Crystal  Space group  Functional  Imaginary part of the interband dielectric function at 3 eV  Imaginary part of the interband dielectric function at 5 eV
NiPtP  Pmn21  DFT (r2SCAN)  15  7.9